Calculated properties

| formula | symmetry | case | theory | remark | result |
|---|---|---|---|---|---|
| MgCoPd2B | P4/mmm, tetragonal | - | PET-OMat-S (machine-learned potential) | without LO-TO splitting | highest phonon wavenumber at q = 0 (without LO–TO splitting) 596 cm⁻¹ |
| Zr2PtS6 | P-31m, trigonal | +1% (0001) biaxial strain | HSE06+D3 | - | computed lowest direct band-gap energy E_dir 2.292 eV; median optical transition energy E_med 4.950 eV; strain energy 1.607 meV per atom; mean in-plane normal stress in the tension-positive convention 1.223 GPa |
| V2Ti4C3N3 | P3m1, trigonal | - | PET-OMat-S (machine-learned potential) | - | softest optical mode frequency at q = 0 (negative if unstable) 83.41 cm⁻¹ |
| C6H14P4O4Te2 | P-1 | +2.4% biaxial strain in the (001) plane | rVV10 | - | mean atomic volume 14 Å3/atom |
| KLaHf2O6 | Amm2 | started as Cm | GGA-PBEsol | - | heat of formation -3.4 eV per atom |
| Pd2PtSn4 | C2/m, monoclinic | in the unit cell of Pd2NiSn4 | GGA-PBEsol | - | density of states within about 0.2 eV of the Fermi energy 0.348 states/eV per atom |
| SnSi2 | Pmna, orthorhombic | - | r²SCAN | - | mean atomic volume 24 Å3/atom |
| TiRu2Al5 | Pmmm, orthorhombic | - | r2SCAN+rVV10 | - | mean atomic volume 14 Å3/atom |
| In4SbSe3 | I4/mmm | - | MS-PBEl | doubtful: it includes the strain energy of another functional's geometry | heat of formation -0.3 eV per atom |
| Cs3H2F | Cmcm, orthorhombic | - | PBE0 | - | spectral reflectance at 589 nm 5.695 %; refractive index at 589 nm 1.627; k (589 nm) 0.000; refractive index at 193 nm 1.752; k (193 nm) 0.269 |
| CrRu2Ni9 | P4/mmm, tetragonal | - | OFR2 | doubtful: it includes the strain energy of another functional's geometry | heat of formation 0.1 eV per atom |
| CaInNO | Pca21 | - | HSE | - | computed lowest direct band-gap energy E_dir 2.053 eV |
| alpha-O | C2/m | at 1.5 GPa | mTASK | - | highest spin moment of any atom 0.850 μB |
| NaLiPb2S3 | Cm | - | rMS-RPBEl | - | CBM effective mass 0.42 m0 |
| Nb3V | Cmcm, orthorhombic | uniaxial strain ε = -3% along [001] | BEEF-vdW | - | density of states within about 0.2 eV of the Fermi energy 1.589 states/eV per atom; strain energy 7.652 meV per atom; uniaxial stress σ (positive in tension) -4.157 GPa |
| Ti5Co4Al | P4/mmm, tetragonal | - | AM05 | - | computed bandgap energy 0.0 eV |